First-principles data

Within r²SCAN on HSE06 geometries, F on O's site next to Sc on Zr's site in monoclinic ZrO2 [P21/c] (charge +1, spin 1/2, on the O site with 3 Zr at a mean 2.09 Å, about C1 symmetry, nucleus: Zr with 7 O at 2.04 to 2.26 Å, 2.26 Å from the atom with the most spin) (remark: the isotropic part is numerically unsure by about 3 MHz; the isotropic part lacks core polarization; in a test radical the isotropic part was over 25% off the all-electron value) is found to have an isotropic ⁹¹Zr hyperfine coupling a of 8.05 MHz.